First-principles data

formula & space group & case & method & remark & result \\
\hline
Ti-Mo-Al compound Ti₄Mo₃Al₉ & P4/mmm, No. 123 & neutral point defect V_Ti (site 2 of 3), 32-atom host supercell, chemical potentials taken from the elemental phases & hybrid DFT (HSE06) & doubtful: it includes the strain energy of another functional's geometry & defect formation energy 1.58 eV \\
CoPt5 & P-62m & - & DFT (r2SCAN) & - & lattice constant a 4.756 Å; c lattice constant 4.549 Å; mass per unit volume 19.27 g/cm^3; average nearest-neighbor distance ⟨dNN⟩ 2.730 Å; shortest nearest-neighbor distance 2.714 Å \\